MACE-MPA-0 (machine-learned potential) gives BaPb2Sn3O9 [P4/mmm] (+3% biaxial strain in the (001) plane) a total energy per atom referenced to zero strain of 19.88 meV per atom and a ⟨σ_∥⟩ (tension positive) of 7.022 GPa.